Task: estimate the PBE0-D3(BJ)//ωB97X-D3(BJ) result for the gas-phase dissociation IrMeCl2 → IrMeCl + Cl (remark: not checked against measurements; a ground state's spin is unsure).
Answer: dissociation energy at 0 K 3.71 eV